DFT results

Q: What does ωB97X-D3(BJ) give for gaseous MoO2Cl(OtBu) (name: (tert-butoxo)chlorodioxomolybdenum)?
A: The largest angle subtended at Mo by two O atoms is 110 degrees.